SnO (Pmn21), ε_biax = -2% in the (001) plane by DFT (LDA) (remark: doubtful: it relaxed to a cell whose proportions differ from the given one's by over 8%; without LO-TO splitting) -> top optical phonon 492 cm⁻¹
NbOClBr2 (C2), [100] axis strained uniaxially by -0.8% by rVV10 (remark: without LO-TO splitting) -> top optical phonon 596 cm⁻¹
PdAuAgIn (I-4m2), ε_biax = -1.2% in the (100) plane by DFT-PBEsol (remark: without LO-TO splitting) -> top optical phonon 173 cm⁻¹
wurtzite BeO (P63mc), +3.6% shear strain between [0001] and [1-100] by DFT (r2SCAN) (remark: without LO-TO splitting) -> top optical phonon 892 cm⁻¹ [measured: unstrained BeO (bromellite, P63mc): highest zone-centre phonon 1097 cm⁻¹ (Raman)]